| compound | theory | remark | harmonic free energy of adsorption at 10 Pa (200 °C) [eV] | harmonic free energy of adsorption at 10 Pa (300 °C) [eV] | harmonic free energy of adsorption at 10 Pa (400 °C) [eV] |
|---|---|---|---|---|---|
| CH2CCHCCH on the (110) surface of molybdenum | RPBE//rev-vdW-DF2 | the same calculation in rev-vdW-DF2 missed its lab check on binding energies | -2.96 | -2.64 | -2.32 |